Computed values

C6H11Cl3O2 in No. 4
functional: r2SCAN+rVV10
average volume of carbon atoms by Bader partitioning: 7.3 Å³
average volume of hydrogen atoms by Bader partitioning: 5.1 Å³
average volume of oxygen atoms by Bader partitioning: 14.9 Å³
average volume of chlorine atoms by Bader partitioning: 29.8 Å³

Sn2TaSe6 in No. 12
functional: r2SCAN+rVV10
average volume of tin atoms by Bader partitioning: 17.1 Å³
average volume of tantalum atoms by Bader partitioning: 13.7 Å³
average volume of selenium atoms by Bader partitioning: 30.9 Å³

ZnMnSnSe4 in No. 74
functional: r²SCAN
average volume of zinc atoms by Bader partitioning: 15.7 Å³
average volume of manganese atoms by Bader partitioning: 12.0 Å³
average volume of tin atoms by Bader partitioning: 17.3 Å³
average volume of selenium atoms by Bader partitioning: 30.3 Å³

NbVAl2 in No. 123
functional: r²SCAN
average volume of niobium atoms by Bader partitioning: 19.1 Å³
average volume of vanadium atoms by Bader partitioning: 13.0 Å³
average volume of aluminum atoms by Bader partitioning: 15.1 Å³

YScNi2Bi2 in No. 6
functional: r²SCAN
average volume of yttrium atoms by Bader partitioning: 15.8 Å³
average volume of scandium atoms by Bader partitioning: 12.1 Å³
average volume of nickel atoms by Bader partitioning: 17.9 Å³
average volume of bismuth atoms by Bader partitioning: 31.7 Å³

Cs4Rb2AuO in Cm
functional: r²SCAN
average volume of cesium atoms by Bader partitioning: 57.5 Å³
average volume of rubidium atoms by Bader partitioning: 90.0 Å³
average volume of gold atoms by Bader partitioning: 63.5 Å³
average volume of oxygen atoms by Bader partitioning: 23.6 Å³

CsMgZn3P3 in Pmm2
functional: r²SCAN
average volume of cesium atoms by Bader partitioning: 36.4 Å³
average volume of magnesium atoms by Bader partitioning: 5.9 Å³
average volume of zinc atoms by Bader partitioning: 14.8 Å³
average volume of phosphorus atoms by Bader partitioning: 30.6 Å³

RbTl2MoF6 in No. 14
functional: r2SCAN+U
average volume of rubidium atoms by Bader partitioning: 25.7 Å³
average volume of thallium atoms by Bader partitioning: 31.1 Å³
average volume of molybdenum atoms by Bader partitioning: 12.8 Å³
average volume of fluorine atoms by Bader partitioning: 15.9 Å³

YScZnAl in No. 216
functional: r²SCAN
average volume of yttrium atoms by Bader partitioning: 16.9 Å³
average volume of scandium atoms by Bader partitioning: 13.3 Å³
average volume of zinc atoms by Bader partitioning: 24.5 Å³
average volume of aluminum atoms by Bader partitioning: 29.4 Å³

PtCu5Al2 in Pbam
functional: r²SCAN
average volume of platinum atoms by Bader partitioning: 22.2 Å³
average volume of copper atoms by Bader partitioning: 13.0 Å³
average volume of aluminum atoms by Bader partitioning: 6.7 Å³

MgAu2ZnAl in No. 156
functional: r²SCAN
average volume of magnesium atoms by Bader partitioning: 5.9 Å³
average volume of gold atoms by Bader partitioning: 29.8 Å³
average volume of zinc atoms by Bader partitioning: 14.9 Å³
average volume of aluminum atoms by Bader partitioning: 9.7 Å³

MnCu8Zn2 in No. 2
functional: r²SCAN
average volume of manganese atoms by Bader partitioning: 11.3 Å³
average volume of copper atoms by Bader partitioning: 12.2 Å³
average volume of zinc atoms by Bader partitioning: 11.9 Å³